Computed values

Compound; Case; Functional; Remark; Result
the transition state of the gas-phase reaction WF6 + HOSiH2OSiH2OH → W(OSiH2OSiH2OH)F5 + HF; "singlet path; second reactant: a molecular model of a pair of neighbouring silanols; surface modeled: silica"; ωB97X-D3(BJ); -; "abs(ν_imag) 361 1/cm; overall charge on the first reactant's atoms by Hirshfeld (stockholder) partitioning -0.02 e"
transition state of the gas-phase reaction Hf(MeCp)2(CH3)2 + cyclo[CH2SiH2CH2SiH2] → Hf(CH2SiH2CH2SiH2CH3)(MeCp)2(CH3); "singlet path; second reactant: a molecular model of a carbosilane ring of two Si; surface modeled: a low-k organosilicate"; ωB97X-D3(BJ); another of the model's groups binds in the highest saddle, which may lie too low; "abs(ν_imag) 168 1/cm; length of the additional Hf-Si bond between the two reactants 3.07 angstrom; Mayer bond order of the additional Hf–Si bond between the two reactants 0.19; length of the additional Hf-H bond between the two reactants 2.28 angstrom; Mayer bond order of the additional Hf–H bond between the two reactants 0.15; overall charge on the first reactant's atoms by Hirshfeld (stockholder) partitioning 0.19 e"